DFT results

La2Ni4AuSb3 (space group P-4m2), Hg replacing Au, 1 of 4 replaced by DFT (PBEsol) -> DOS within ~0.4 eV of E_F 0.585 states/eV per atom
(010) Au2GaSn2 surface (space group Cmc21), 13.0 Å thick film by PET-OMat-S (machine-learned potential) -> surface energy σ 0.4 J m⁻²
AuAl (space group P63/mcm) by MACE-MPA-0 (machine-learned potential) -> cell volume per atom 19 Å³/atom
Sc2H2ClBr3 (space group P3m1), S replacing Br (site 3 of 3), 1 of 12 replaced by HSE06+D3(BJ) (remark: doubtful) -> total spin moment per cell 1 μB, maximum atom-resolved spin moment 0.350 μB
Y8ZnP3Te4 (space group R-3m), neutral Y monovacancy (next to 3 P and 3 Te), supercell of 32 atoms by DFT (r2SCAN) -> DOS within ~0.4 eV of E_F 0.411 states/eV per atom
(11-20) Mg2Ag3In surface (space group P-3m1), 7.0 Å thick film by r²SCAN+D3(BJ)-ATM -> calculated E_gap 0.0 eV
Au2Ga5, thin film exposing the (001) face, roughly 10 angstroms thick, using the ordered phase's crystallographic axes by DFT (LDA) -> DOS within ~0.2 eV of E_F 0.326 states/eV per atom
RuPt8 (space group I4/mmm) by r²SCAN+SOC -> DOS within ~0.4 eV of E_F 1.375 states/eV per atom
Ta2Fe3Co (space group P63/mmc) by PBEsol+DMFT -> calculated E_gap 0.0 eV
HfTi2B4 (space group Immm), Nb replacing Ti, 1 of 10 replaced by hybrid DFT (HSE06) -> DOS within ~0.4 eV of E_F 0.214 states/eV per atom
Sc3GeTe2 (space group Fddd) by DFT (LDA) (remark: doubtful: it includes the strain energy of another functional's geometry) -> formation energy per atom -1.2 eV/atom
strontium dioxide (SrO2) (space group Cmcm), (100) face, 12.9 Å thick film by r²SCAN+D3(BJ) -> ionization energy 4.3 eV
BaPbRhGe2 (space group Fmm2) by DFT (PBEsol) -> bulk modulus B 79 GPa
(100) CaScAuTe3 surface (space group P21/m), 7.8 Å thick film by DFT (r2SCAN) (remark: doubtful: it includes the strain energy of another functional's geometry) -> surface energy σ 0.6 J m⁻²
(111) L12 TiRh3 surface, 11.0 Å thick film by DFT (LDA) (remark: doubtful: it includes the strain energy of another functional's geometry) -> surface energy σ 2.6 J m⁻²
Ca2Pd7GaP3 (space group I-4m2), neutral Pd-on-P antisite (4-fold site), relative to the pure elements, supercell of 26 atoms by DFT (r2SCAN) -> energy of formation 3.0 eV
Pt5Sn (space group Cmmm), neutral Pt monovacancy (site 1 of 3), 36-atom host supercell, Sn-rich regime by DFT (r2SCAN) -> energy of formation -0.3 eV
Mn2PtAl3 (space group P4/mmm) by DFT (PBEsol) -> net spin moment 0.5 μB/atom
Mg2Y3Au2AgIn (space group Cm), Cu substituting for Au, 1 in 6 by DFT (r2SCAN) -> DOS within ~0.4 eV of E_F 0.632 states/eV per atom
elemental ruthenium (Ru) (space group R-3m), (11-20) face, 5.4 Å thick film by AM05 (remark: doubtful: it includes the strain energy of another functional's geometry) -> surface energy σ 3.7 J m⁻²
TiCoGe2 (space group P4/nmm) by DFT (PBEsol) (remark: without LO-TO splitting) -> highest phonon wavenumber at q = 0 (without LO–TO splitting) 323 cm-1
tavorite-type VPO4F, Ti replacing vanadium, 1 of 4 replaced by hybrid DFT (HSE06) (remark: doubtful: it includes the strain energy of another functional's geometry) -> substitution energy E_sub -2.1 eV
CsHf2Br9 (space group P2/c), Cl replacing Br (site 1 of 5), with 2.78% chlorine by hybrid DFT (HSE06) -> calculated maximum gap around the Fermi energy 4.316 eV, calculated occupied-unoccupied gap 4.316 eV
(010) Pb3SnS4 surface (space group P21/m), 8.3 Å thick film by HSEsol -> ionization energy 5.1 eV